DFT results

mBEEF gives Ta2Sn [I4/mmm] a volume per atom of 18.4 Å³ per atom.
r2SCAN meta-GGA predicts that tetragonal Ag3Pd [No. 139] (constrained to the Ag3Cu lattice) has an avg. NN distance r_NN of 2.819 angstrom and a mean Pd-site bond distance (CN = 12) of 2.822 angstrom.
r2SCAN+rVV10 gives tetragonal MgNi2Al [No. 123] (+2.25% [110] uniaxial strain, lateral dimensions fixed) a DOS near E_F (about ±0.2 eV) of 0.543 states/eV per atom, a Fermi velocity averaged over the Fermi surface of 4.872 10⁵ m/s, a strain energy E_s of 4.505 meV per atom and an applied uniaxial stress (σ > 0 for tension) of 5.090 GPa.
r2SCAN meta-GGA predicts that rhombohedral Na3MnH6 [No. 148] (-3.6% equibiaxial strain in (11-20)) has a wavenumber of the lowest-lying optical phonon at the Brillouin zone centre (negative if imaginary) of 110.0 1/cm.
r2SCAN meta-GGA gives orthorhombic ordered Mg0.75Cd0.25F2 [No. 71] a volume per atom of 12.0 Å³ per atom.
rMS-RPBEl gives TaTi2Mo5 [I4/mmm] a DOS near E_F (about ±0.2 eV) of 0.941 states/eV per atom.
HSE06 hybrid DFT gives hexagonal ordered Ti2In0.5Al0.5 [No. 187] a DOS near E_F (about ±0.2 eV) of 0.707 states/eV per atom.
DFT-LDA predicts that monoclinic GaBiTe2 [No. 12] has a calculated electronic band gap of 0.00 eV.